First-principles data

GGA-PBE gives Sb substituting for S (next to 4 Cd) in MgCd2S3 (space group I-4m2) (1 in 15) a net spin magnetic moment per cell of 0.999 μB and a maximum spin magnetic moment on a single atom of 0.218 μB.
GFN1-xTB (tight binding) gives AlIn2Ga3P6 (space group Cm) a cell volume per atom of 23 Å3/atom.